DFT results

With r2SCAN meta-GGA, we obtain for Zn-site Fe at the 30° Se-core Shockley partial in ZnSe (F-43m) (Burgers vector 1/6⟨112⟩, line direction ⟨110⟩, glide plane (111), lowest-energy core found, one defect per 16.0 Å of line) a distance between iron and its closest atom in the bulk, charge 0 of 2.46 Å, a q_Löwdin(Fe), bulk, defect charge 0 of 1.00 e, a m_Hirshfeld(Fe) in the bulk, q = 0 of 3.48 μ_B and a defect-induced volume change upon relaxation in the bulk, charge 0 of 0.8 Å^3.